[HSE06 on r²SCAN geometries] amorphous In-Ga-Zn-O (In:Ga:Zn = 3:1:2), O atom (bonded to 2 In, 1 Ga and 1 Zn; 2.79 Å from the defect) at interstitial H (charge -1; as a hydroxyl; nearest metals Zn at 2.3 Å, Ga at 2.4 Å, Zn at 2.7 Å, In at 2.8 Å and Ga at 2.8 Å) (remark: such values missed their lab check; a learned potential made the glass; it may ionize in a larger cell; metals trap two of the electrons, and in HSE06 such forms are almost never as stable as charge +1; includes a lasting rearrangement of the glass): NQCC C_Q for ¹⁷O = 3.47 MHz
[HSE06 on r²SCAN geometries] amorphous In-Ga-Zn-O (In:Ga:Zn = 2:1:1), O atom (bonded to 1 In and 3 Zn; to 1 In, 1 Ga and 2 Zn without the defect; 2.88 Å from the defect) at an O vacancy holding one H (charge -1; as H on metal; the missing O was bonded to 1 In, 1 Ga and 1 Zn; nearest metals Zn at 1.9 Å, In at 2.2 Å, Ga at 2.4 Å, Ga at 3.0 Å and Ga at 3.4 Å) (remark: such values missed their lab check; a learned potential made the glass; metals trap two of the electrons, and in HSE06 such forms are almost never as stable as charge +1; includes a lasting rearrangement of the glass): NQCC C_Q for ¹⁷O = 4.31 MHz
[r2SCAN] amorphous In-Ga-Zn oxide (In:Ga:Zn = 2:3:1), O atom (bonded to 3 In; 3.38 Å from the defect) at an O vacancy (charge 0; the missing O was bonded to 2 In and 1 Ga; nearest metals In at 2.2 Å, In at 2.3 Å, Ga at 2.9 Å, In at 3.0 Å and Zn at 3.4 Å) (remark: such values missed their lab check; a learned potential made the glass; it may ionize in a larger cell; the sign means little, as η is near 1): NQCC C_Q for ¹⁷O = -4.22 MHz, quadrupolar asymmetry parameter ηQ = 0.95
[LAK on r²SCAN geometries] amorphous In-Ga-Zn-O (In:Ga:Zn = 2:2:1), O atom (bonded to 2 Ga and 1 Zn; 3.15 Å from the defect) at interstitial H (charge -1; as a hydroxyl; nearest metals In at 2.5 Å, Zn at 2.5 Å, In at 2.9 Å, Zn at 3.0 Å and In at 3.2 Å) (remark: such values missed their lab check; a learned potential made the glass; metals trap two of the electrons, and in HSE06 such forms are almost never as stable as charge +1; includes a lasting rearrangement of the glass): NQCC C_Q for ¹⁷O = 4.68 MHz
[HSE06 on r²SCAN geometries] a-InGaZnO4 model prepared by cooling at 270 K/ps, O atom (bonded to 2 In, 1 Ga and 1 Zn; 3.68 Å from the defect) at an O vacancy (charge +2; the missing O was bonded to 1 In and 2 Ga; nearest metals Ga at 1.6 Å, Ga at 2.1 Å, In at 2.3 Å, In at 3.3 Å and Zn at 3.6 Å) (remark: such values missed their lab check; a learned potential made the glass; includes a lasting rearrangement of the glass): NQCC C_Q for ¹⁷O = 2.40 MHz
[LAK on r²SCAN geometries] amorphous In-Ga-Zn-O (In:Ga:Zn = 1:1:2), O atom (of a hydroxyl; neighbours Zn at 1.97 Å (which has 4 O), In at 2.13 Å (6 O); H at 0.986 Å; 0.99 Å from the defect) at interstitial H (charge +1; as a hydroxyl; nearest metals Zn at 2.6 Å, In at 2.6 Å, In at 2.8 Å, Zn at 2.8 Å and Ga at 3.0 Å) (remark: such values missed their lab check; a learned potential made the glass): NQCC C_Q for ¹⁷O = 6.35 MHz, quadrupolar asymmetry parameter ηQ = 0.71
[LAK on r²SCAN geometries] a-In-Ga-O (cation ratio In:Ga = 3:1), O atom (bonded to 2 In and 1 Ga; 3.63 Å from the defect) at interstitial H (charge +1; as a hydroxyl; nearest metals In at 2.5 Å, In at 2.7 Å, In at 2.7 Å, Ga at 2.8 Å and Ga at 2.9 Å) (remark: such values missed their lab check; a learned potential made the glass; includes a lasting rearrangement of the glass): NQCC C_Q for ¹⁷O = 4.31 MHz
[LAK on r²SCAN geometries] a-Ga-Zn-O (cation ratio Ga:Zn = 1:5), O atom (bonded to 4 Zn; 3.08 Å from the defect) at interstitial H (charge -1; as H on metal; nearest metals Zn at 1.6 Å, Zn at 2.7 Å, Zn at 2.8 Å, Zn at 3.0 Å and Zn at 3.2 Å) (remark: such values missed their lab check; a learned potential made the glass; usually not the lowest form at this charge; includes a lasting rearrangement of the glass): NQCC C_Q for ¹⁷O = -1.69 MHz
[r2SCAN] amorphous In-Ga-Zn-O (In:Ga:Zn = 1:3:2), O atom (bonded to 2 In, 1 Ga and 1 Zn; to 1 In, 1 Ga and 2 Zn without the defect; 2.23 Å from the defect) at an O vacancy (charge 0; the missing O was bonded to 2 In and 1 Ga; nearest metals Ga at 1.6 Å, In at 1.7 Å, In at 2.2 Å, Zn at 2.7 Å and Ga at 2.7 Å) (remark: such values missed their lab check; a learned potential made the glass): NQCC C_Q for ¹⁷O = 3.66 MHz, quadrupolar asymmetry parameter ηQ = 0.24
[LAK on r²SCAN geometries] amorphous In-Zn oxide (In:Zn = 5:1), O atom (bonded to 3 In and 1 Zn; 2.57 Å from the defect) at an O vacancy holding two H (charge +2; as one H on metal and a hydroxyl; the missing O was bonded to 4 In and 1 Zn; nearest metals Zn at 2.0 Å, In at 2.3 Å, In at 2.6 Å, In at 2.7 Å and In at 2.8 Å) (remark: such values missed their lab check; a learned potential made the glass): NQCC C_Q for ¹⁷O = 2.30 MHz
[HSE06 on r²SCAN geometries] amorphous In-Ga-Zn-O (In:Ga:Zn = 1:1:4), O atom (bonded to 1 In and 3 Zn; 3.57 Å from the defect) at interstitial H (charge -1; as a hydroxyl; nearest metals In at 2.5 Å, Zn at 2.7 Å, Zn at 2.7 Å, Zn at 2.7 Å and Zn at 2.7 Å) (remark: such values missed their lab check; a learned potential made the glass; metals trap two of the electrons, and in HSE06 such forms are almost never as stable as charge +1; includes a lasting rearrangement of the glass; the sign means little, as η is near 1): NQCC C_Q for ¹⁷O = 1.25 MHz
[HSE06 on r²SCAN geometries] amorphous In-Zn oxide (In:Zn = 1:3), O atom (bonded to 1 In and 3 Zn; 3.69 Å from the defect) at interstitial H (charge -1; as H on metal; nearest metals Zn at 1.7 Å, Zn at 1.8 Å, Zn at 2.5 Å, Zn at 2.6 Å and Zn at 3.0 Å) (remark: such values missed their lab check; a learned potential made the glass; usually not the lowest form at this charge; includes a lasting rearrangement of the glass; the sign means little, as η is near 1): NQCC C_Q for ¹⁷O = -1.38 MHz